Computed values

CaGeS₂O₈ in R3̄m | DFT (r2SCAN) | volume 12 Å³ per atom
MgWN2 in P63/mmc, +1% biaxial strain in the (0001) plane | DFT-LDA | hole mass (harmonic mean over directions) 0.353 m_e